1. isolated neutral V–Pt diatomic system, most stable electronic state found: scalar-relativistic r2SCAN highest occupied orbital energy (1.3 Å apart) -3.39 eV, highest occupied orbital energy (1.4 Å apart) -3.53 eV, highest occupied orbital energy (1.5 Å apart) -3.66 eV, highest occupied orbital energy (1.6 Å apart) -3.78 eV, highest occupied orbital energy (1.8 Å apart) -3.99 eV, highest occupied orbital energy (2 Å apart) -4.14 eV
2. isolated neutral Mn–I diatomic system, most stable electronic state found: scalar-relativistic r2SCAN highest occupied orbital energy (0.3 Å apart) -5.20 eV, highest occupied orbital energy (0.35 Å apart) -4.67 eV, highest occupied orbital energy (0.4 Å apart) -5.74 eV, highest occupied orbital energy (0.45 Å apart) -5.95 eV, highest occupied orbital energy (0.5 Å apart) -5.13 eV, highest occupied orbital energy (0.6 Å apart) -4.83 eV
3. isolated neutral Sr–I diatomic system, most stable electronic state found: scalar-relativistic r2SCAN highest occupied orbital energy (0.35 Å apart) -4.03 eV, highest occupied orbital energy (0.4 Å apart) -3.73 eV, highest occupied orbital energy (0.45 Å apart) -4.04 eV, highest occupied orbital energy (0.5 Å apart) -4.54 eV, highest occupied orbital energy (0.6 Å apart) -4.10 eV, highest occupied orbital energy (0.7 Å apart) -3.40 eV
4. isolated neutral He–Si diatomic system, most stable electronic state found: scalar-relativistic r2SCAN highest occupied orbital energy (0.25 Å apart) -6.87 eV, highest occupied orbital energy (0.3 Å apart) -6.91 eV, highest occupied orbital energy (0.35 Å apart) -7.10 eV, highest occupied orbital energy (0.4 Å apart) -6.68 eV, highest occupied orbital energy (0.45 Å apart) -6.27 eV, highest occupied orbital energy (0.5 Å apart) -6.03 eV
5. isolated neutral In–Re diatomic system, most stable electronic state found: scalar-relativistic r2SCAN highest occupied orbital energy (0.4 Å apart) -4.40 eV, highest occupied orbital energy (0.45 Å apart) -4.86 eV, highest occupied orbital energy (0.5 Å apart) -5.30 eV, highest occupied orbital energy (0.6 Å apart) -5.94 eV, highest occupied orbital energy (0.7 Å apart) -5.50 eV, highest occupied orbital energy (0.8 Å apart) -5.16 eV
6. isolated neutral Ga–Mo diatomic system, most stable electronic state found: scalar-relativistic r2SCAN highest occupied orbital energy (1.3 Å apart) -4.27 eV, highest occupied orbital energy (1.4 Å apart) -4.38 eV, highest occupied orbital energy (1.5 Å apart) -4.52 eV, highest occupied orbital energy (1.6 Å apart) -4.38 eV, highest occupied orbital energy (1.8 Å apart) -4.02 eV, highest occupied orbital energy (2 Å apart) -4.21 eV
7. isolated neutral He–La diatomic system, most stable electronic state found: scalar-relativistic r2SCAN highest occupied orbital energy (0.1 Å apart) -3.25 eV, highest occupied orbital energy (0.125 Å apart) -3.22 eV, highest occupied orbital energy (0.15 Å apart) -1.88 eV, highest occupied orbital energy (0.2 Å apart) -2.12 eV, highest occupied orbital energy (0.25 Å apart) -2.19 eV, highest occupied orbital energy (0.3 Å apart) -1.98 eV
8. isolated neutral Nb–Ta diatomic system, most stable electronic state found: scalar-relativistic r2SCAN highest occupied orbital energy (0.8 Å apart) -5.05 eV, highest occupied orbital energy (0.9 Å apart) -5.82 eV, highest occupied orbital energy (1 Å apart) -5.32 eV, highest occupied orbital energy (1.1 Å apart) -5.05 eV, highest occupied orbital energy (1.2 Å apart) -4.90 eV, highest occupied orbital energy (1.3 Å apart) -3.97 eV
9. isolated neutral Mn–Hf diatomic system, most stable electronic state found: scalar-relativistic r2SCAN highest occupied orbital energy (0.7 Å apart) -2.34 eV, highest occupied orbital energy (0.8 Å apart) -2.79 eV, highest occupied orbital energy (0.9 Å apart) -2.93 eV, highest occupied orbital energy (1 Å apart) -2.98 eV, highest occupied orbital energy (1.1 Å apart) -3.02 eV, highest occupied orbital energy (1.2 Å apart) -3.12 eV
10. an isolated pair of neutral Kr and W atoms, lowest electronic state found: scalar-relativistic r2SCAN highest occupied orbital energy (1.4 Å apart) -4.17 eV, highest occupied orbital energy (1.5 Å apart) -4.14 eV, highest occupied orbital energy (1.6 Å apart) -4.17 eV, highest occupied orbital energy (1.8 Å apart) -3.94 eV, highest occupied orbital energy (2 Å apart) -3.71 eV, highest occupied orbital energy (2.2 Å apart) -3.07 eV
11. isolated neutral Zn–Hf diatomic system, most stable electronic state found: scalar-relativistic r2SCAN highest occupied orbital energy (0.35 Å apart) -5.78 eV, highest occupied orbital energy (0.4 Å apart) -7.40 eV, highest occupied orbital energy (0.45 Å apart) -6.37 eV, highest occupied orbital energy (0.5 Å apart) -5.53 eV, highest occupied orbital energy (0.6 Å apart) -4.21 eV, highest occupied orbital energy (0.7 Å apart) -4.69 eV
12. an isolated pair of neutral Fe and Kr atoms, lowest electronic state found: scalar-relativistic r2SCAN highest occupied orbital energy (2 Å apart) -3.82 eV, highest occupied orbital energy (2.2 Å apart) -3.77 eV, highest occupied orbital energy (2.4 Å apart) -3.76 eV, highest occupied orbital energy (2.6 Å apart) -3.86 eV, highest occupied orbital energy (2.8 Å apart) -3.97 eV, highest occupied orbital energy (3 Å apart) -4.10 eV
13. isolated neutral Cd–La diatomic system, most stable electronic state found: scalar-relativistic r2SCAN highest occupied orbital energy (0.8 Å apart) -3.41 eV, highest occupied orbital energy (0.9 Å apart) -2.75 eV, highest occupied orbital energy (1 Å apart) -2.61 eV, highest occupied orbital energy (1.1 Å apart) -2.68 eV, highest occupied orbital energy (1.2 Å apart) -2.85 eV, highest occupied orbital energy (1.3 Å apart) -2.92 eV
14. isolated neutral Se–Au diatomic system, most stable electronic state found: scalar-relativistic r2SCAN highest occupied orbital energy (0.35 Å apart) -3.58 eV, highest occupied orbital energy (0.4 Å apart) -3.39 eV, highest occupied orbital energy (0.45 Å apart) -3.85 eV, highest occupied orbital energy (0.5 Å apart) -3.42 eV, highest occupied orbital energy (0.6 Å apart) -2.82 eV, highest occupied orbital energy (0.7 Å apart) -2.64 eV
15. isolated neutral Sr–Cs diatomic system, most stable electronic state found: scalar-relativistic r2SCAN highest occupied orbital energy (3.75 Å apart) -1.83 eV, highest occupied orbital energy (4 Å apart) -2.28 eV, highest occupied orbital energy (4.4 Å apart) -2.31 eV
16. an isolated pair of neutral Br and Hf atoms, lowest electronic state found: scalar-relativistic r2SCAN highest occupied orbital energy (1.4 Å apart) -3.77 eV, highest occupied orbital energy (1.5 Å apart) -3.42 eV, highest occupied orbital energy (1.6 Å apart) -3.28 eV, highest occupied orbital energy (1.8 Å apart) -3.33 eV, highest occupied orbital energy (2 Å apart) -3.62 eV, highest occupied orbital energy (2.2 Å apart) -4.00 eV
17. isolated neutral Ar–Ag diatomic system, most stable electronic state found: scalar-relativistic r2SCAN highest occupied orbital energy (1.2 Å apart) -3.64 eV, highest occupied orbital energy (1.3 Å apart) -3.67 eV, highest occupied orbital energy (1.4 Å apart) -3.69 eV, highest occupied orbital energy (1.5 Å apart) -3.72 eV, highest occupied orbital energy (1.6 Å apart) -3.74 eV, highest occupied orbital energy (1.8 Å apart) -3.81 eV
18. isolated neutral He–Sr diatomic system, most stable electronic state found: scalar-relativistic r2SCAN highest occupied orbital energy (2.2 Å apart) -3.27 eV, highest occupied orbital energy (2.4 Å apart) -3.30 eV, highest occupied orbital energy (2.6 Å apart) -3.34 eV, highest occupied orbital energy (2.8 Å apart) -3.38 eV, highest occupied orbital energy (3 Å apart) -3.42 eV, highest occupied orbital energy (3.25 Å apart) -3.46 eV
19. isolated neutral V–Hf diatomic system, most stable electronic state found: scalar-relativistic r2SCAN highest occupied orbital energy (0.3 Å apart) -4.43 eV, highest occupied orbital energy (0.35 Å apart) -5.37 eV, highest occupied orbital energy (0.4 Å apart) -5.52 eV, highest occupied orbital energy (0.45 Å apart) -5.49 eV, highest occupied orbital energy (0.5 Å apart) -5.23 eV, highest occupied orbital energy (0.6 Å apart) -4.62 eV
20. isolated neutral He–Mo diatomic system, most stable electronic state found: scalar-relativistic r2SCAN highest occupied orbital energy (0.3 Å apart) -4.35 eV, highest occupied orbital energy (0.35 Å apart) -4.20 eV, highest occupied orbital energy (0.4 Å apart) -4.14 eV, highest occupied orbital energy (0.45 Å apart) -4.46 eV, highest occupied orbital energy (0.5 Å apart) -4.40 eV, highest occupied orbital energy (0.6 Å apart) -4.16 eV
21. isolated neutral Sn–Sn diatomic system, most stable electronic state found: scalar-relativistic r2SCAN highest occupied orbital energy (0.35 Å apart) -5.64 eV, highest occupied orbital energy (0.4 Å apart) -5.73 eV, highest occupied orbital energy (0.45 Å apart) -5.88 eV, highest occupied orbital energy (0.5 Å apart) -5.75 eV, highest occupied orbital energy (0.6 Å apart) -3.36 eV, highest occupied orbital energy (0.7 Å apart) -3.02 eV
22. isolated neutral Si–In diatomic system, most stable electronic state found: scalar-relativistic r2SCAN highest occupied orbital energy (0.25 Å apart) -5.83 eV, highest occupied orbital energy (0.3 Å apart) -6.67 eV, highest occupied orbital energy (0.35 Å apart) -4.55 eV, highest occupied orbital energy (0.4 Å apart) -1.31 eV, highest occupied orbital energy (0.45 Å apart) -1.44 eV, highest occupied orbital energy (0.5 Å apart) -1.42 eV
23. isolated neutral He–Pd diatomic system, most stable electronic state found: scalar-relativistic r2SCAN highest occupied orbital energy (1.3 Å apart) -4.94 eV, highest occupied orbital energy (1.4 Å apart) -4.77 eV, highest occupied orbital energy (1.5 Å apart) -4.62 eV, highest occupied orbital energy (1.6 Å apart) -4.48 eV, highest occupied orbital energy (1.8 Å apart) -4.27 eV, highest occupied orbital energy (2 Å apart) -4.13 eV
24. isolated neutral N–Xe diatomic system, most stable electronic state found: scalar-relativistic r2SCAN highest occupied orbital energy (1.1 Å apart) -4.52 eV, highest occupied orbital energy (1.2 Å apart) -4.53 eV, highest occupied orbital energy (1.3 Å apart) -4.56 eV, highest occupied orbital energy (1.4 Å apart) -4.59 eV, highest occupied orbital energy (1.5 Å apart) -4.61 eV, highest occupied orbital energy (1.6 Å apart) -4.62 eV
25. an isolated pair of neutral Si and Hg atoms, lowest electronic state found: scalar-relativistic r2SCAN highest occupied orbital energy (1.2 Å apart) -5.72 eV, highest occupied orbital energy (1.3 Å apart) -5.51 eV, highest occupied orbital energy (1.4 Å apart) -5.37 eV, highest occupied orbital energy (1.5 Å apart) -5.28 eV, highest occupied orbital energy (1.6 Å apart) -5.20 eV, highest occupied orbital energy (1.8 Å apart) -5.07 eV
26. isolated neutral Ge–Br diatomic system, most stable electronic state found: scalar-relativistic r2SCAN highest occupied orbital energy (1.2 Å apart) -2.48 eV, highest occupied orbital energy (1.3 Å apart) -2.60 eV, highest occupied orbital energy (1.4 Å apart) -2.74 eV, highest occupied orbital energy (1.5 Å apart) -2.90 eV, highest occupied orbital energy (1.6 Å apart) -3.07 eV, highest occupied orbital energy (1.8 Å apart) -3.45 eV
27. isolated neutral Na–Pt diatomic system, most stable electronic state found: scalar-relativistic r2SCAN highest occupied orbital energy (0.6 Å apart) -5.39 eV, highest occupied orbital energy (0.7 Å apart) -4.93 eV, highest occupied orbital energy (0.8 Å apart) -4.29 eV, highest occupied orbital energy (0.9 Å apart) -3.27 eV, highest occupied orbital energy (1 Å apart) -2.93 eV, highest occupied orbital energy (1.1 Å apart) -2.82 eV
28. isolated neutral Rb–Sb diatomic system, most stable electronic state found: scalar-relativistic r2SCAN highest occupied orbital energy (1.3 Å apart) -3.94 eV, highest occupied orbital energy (1.4 Å apart) -3.91 eV, highest occupied orbital energy (1.5 Å apart) -3.89 eV, highest occupied orbital energy (1.6 Å apart) -3.87 eV, highest occupied orbital energy (1.8 Å apart) -3.81 eV, highest occupied orbital energy (2 Å apart) -3.74 eV
29. isolated neutral Pt–Au diatomic system, most stable electronic state found: scalar-relativistic r2SCAN highest occupied orbital energy (1 Å apart) -5.71 eV, highest occupied orbital energy (1.1 Å apart) -5.22 eV, highest occupied orbital energy (1.2 Å apart) -5.27 eV, highest occupied orbital energy (1.3 Å apart) -4.45 eV, highest occupied orbital energy (1.4 Å apart) -4.10 eV, highest occupied orbital energy (1.5 Å apart) -4.39 eV
30. isolated neutral Ti–Au diatomic system, most stable electronic state found: scalar-relativistic r2SCAN highest occupied orbital energy (0.3 Å apart) -5.37 eV, highest occupied orbital energy (0.35 Å apart) -4.21 eV, highest occupied orbital energy (0.4 Å apart) -2.91 eV, highest occupied orbital energy (0.45 Å apart) -2.85 eV, highest occupied orbital energy (0.5 Å apart) -3.25 eV, highest occupied orbital energy (0.6 Å apart) -3.95 eV
31. an isolated pair of neutral Cr and Fe atoms, lowest electronic state found: scalar-relativistic r2SCAN highest occupied orbital energy (1.1 Å apart) -3.07 eV, highest occupied orbital energy (1.2 Å apart) -2.89 eV, highest occupied orbital energy (1.3 Å apart) -2.53 eV, highest occupied orbital energy (1.4 Å apart) -2.78 eV, highest occupied orbital energy (1.5 Å apart) -2.89 eV, highest occupied orbital energy (1.6 Å apart) -2.82 eV
32. isolated neutral Kr–Te diatomic system, most stable electronic state found: scalar-relativistic r2SCAN highest occupied orbital energy (2.2 Å apart) -5.01 eV, highest occupied orbital energy (2.4 Å apart) -5.14 eV, highest occupied orbital energy (2.6 Å apart) -5.26 eV, highest occupied orbital energy (2.8 Å apart) -5.21 eV, highest occupied orbital energy (3 Å apart) -5.28 eV, highest occupied orbital energy (3.25 Å apart) -5.36 eV